Computed values

VHfF$_6$ (space group Fm$\bar{3}$m, No. 225), neutral vacancy on the F sublattice (v$_{F}$), cell size N$_{atoms}$ = 32 / hybrid DFT (HSE06) / calculated widest gap near the Fermi level: 1.946 eV / calculated gap between filled and empty levels: 1.946 eV / net spin moment of the cell: 13 μB / largest spin moment on one atom: 2.538 μB
InAuPd$_2$Sc$_4$ (space group R$\bar{3}$m, No. 166), (11$\bar{2}$0) surface, 11.8-Å-thick slab / DFT (PBEsol) / calculated band gap: 0.0 eV
Ni$_{12}$Hf$_2$P$_7$ (space group P$\bar{6}$, No. 174), W dopant on a Hf site (W$_{Hf}$) (18-fold site), 1 in every 4 substituted / DFT (r2SCAN) / density of states within about 0.4 eV of the Fermi level: 0.420 states/eV per atom
Ni$_2$Pt$_2$Co (space group R3m, No. 160) / DFT (r2SCAN) / energy of formation: 0.0 eV per atom
K$_2$GeF$_6$ (potassium fluorogermanate) (space group Fm$\bar{3}$m, No. 225), (110) surface, 11.6-Å-thick slab / DFT (PBEsol) / ionization potential: 8.6 eV
Ga$_2$Co$_5$Mn (space group I4/mmm, No. 139), (100) surface, 8.0-Å-thick slab / DFT (r2SCAN) / density of states within about 0.2 eV of the Fermi level: 0.706 states/eV per atom / spin polarisation near the Fermi level: -42.86 % / largest spin moment on one atom: 3.802 μB
NiVGe (space group Pnma, No. 62), (110) surface, 4.6-Å-thick slab / DFT (r2SCAN) / surface energy: 1.8 J/m²
Sn$_3$AlIr$_4$La$_2$ (space group P$\bar{4}$m2, No. 115) / r2SCAN+SOC / density of states within about 0.4 eV of the Fermi level: 0.571 states/eV per atom